Q: What does TASK on r²SCAN geometries give for heavily thallium-doped ZnO (P63mc, 6.25% of the zinc replaced, 2.6×10²¹ dopant atoms/cm³) (neutral dopants in a periodic supercell, undoped r2SCAN lattice parameters, without SOC) (remark: not checked against measurements; its carriers are neither clearly free nor bound)?
A: The computed mean energy of the majority-spin impurity band in the gap (above the valence band edge) is 1.80 eV, the computed bottom of the majority-spin impurity band in the gap (above the valence band edge) is 0.88 eV, the computed top of the majority-spin impurity band in the gap (above the valence band edge) is 2.11 eV, the filling of the majority-spin impurity band in the gap is 79 %, the share on Tl of the majority-spin impurity band in the gap is 34 % and the share on Tl's neighbors of the majority-spin impurity band in the gap is 48 %.

Task: estimate the TASK on r²SCAN+rVV10 geometries result for 2H-MoSe₂:I (P63/mmc, [I] = 6.7×10²⁰ cm⁻³, 2.08% of Se sites) (layered bulk, neutral dopants in a periodic supercell, undoped r2SCAN+rVV10 lattice parameters, without SOC) (remark: not checked against measurements; its carriers are neither clearly free nor bound).
Answer: computed mean energy of the majority-spin impurity band in the gap (above the valence band edge) 1.18 eV, computed bottom of the majority-spin impurity band in the gap (above the valence band edge) 0.97 eV, computed top of the majority-spin impurity band in the gap (above the valence band edge) 1.29 eV, filling of the majority-spin impurity band in the gap 45 %, share on I of the majority-spin impurity band in the gap 8 % and share on I's neighbors of the majority-spin impurity band in the gap 54 %

Q: What does TASK on r²SCAN+rVV10 geometries give for hexagonal MoTe₂ (2H, P63/mmc) with 6.25% Br occupancy of the Te site (1.6×10²¹ Br atoms/cm³) (bulk layered crystal, periodic neutral dopants, undoped r2SCAN+rVV10 lattice, site symmetry m, no SOC) (remark: not checked against measurements; another form is close in energy, and other methods may prefer it)?
A: The computed mean energy of the majority-spin impurity band in the gap (above the valence band edge) is 0.59 eV, the computed bottom of the majority-spin impurity band in the gap (above the valence band edge) is 0.34 eV, the computed top of the majority-spin impurity band in the gap (above the valence band edge) is 0.78 eV, the filling of the majority-spin impurity band in the gap is 100 %, the share on Br of the majority-spin impurity band in the gap is 4 % and the share on Br's neighbors of the majority-spin impurity band in the gap is 73 %.

Task: estimate the TASK on r²SCAN+rVV10 geometries result for 2H-MoS2 (P63/mmc) with Cl on 1.56% of the S sites (5.8×10²⁰ cm⁻³) (bulk layered crystal, periodic array of neutral dopants, at the undoped r2SCAN+rVV10 lattice, site symmetry m, no spin-orbit coupling) (remark: not checked against measurements; another form is close in energy, and other methods may prefer it).
Answer: computed mean energy of the majority-spin impurity band in the gap (above the valence band edge) 0.74 eV, computed bottom of the majority-spin impurity band in the gap (above the valence band edge) 0.70 eV, computed top of the majority-spin impurity band in the gap (above the valence band edge) 0.78 eV, filling of the majority-spin impurity band in the gap 100 %, share on Cl of the majority-spin impurity band in the gap 9 % and share on Cl's neighbors of the majority-spin impurity band in the gap 62 %